GeSiC2 in R3m, no. 160 by PBE0@PBE -> calculated widest DOS gap near the Fermi level E_F 1.740 eV, calculated energy gap between occupied and unoccupied states 1.740 eV
TaWB2 in Pm by MS-PBEl -> density of states within about 0.4 eV of the Fermi energy 0.327 states/eV per atom